With PBEsol ΔSCF on HSE06 geometries, we obtain for an Al atom (bonded to 1 H at 1.52 Å and 3 O at 1.74 to 1.80 Å; bonded to the added H; 2.4 Å into the amorphous Al2O3 from the interface at the Si face (0001) of 4H-SiC) at interstitial H (charge -1; 2.9 Å into the amorphous Al2O3 from the interface at the Si face (0001) of 4H-SiC) in a stack of Al2O3 film on (0001)-oriented 4H-SiC (remark: atoms' shifts narrowly missed their lab check; one small model of the interface; includes a wider rearrangement of the stack; the frozen core made Al's shifts 12% off in test molecules) an Al 2p chemical shift from the average binding energy in the bulk-like region of the amorphous Al2O3 in the absence of the defect of -1.08 eV, an Al 2p ΔBE (initial-state part, ref. mean BE inside a-Al2O3 without the defect) of -0.87 eV and a ΔBE(Al 2p), final-state component, w.r.t. avg. BE inside defect-free a-Al2O3 of -0.21 eV.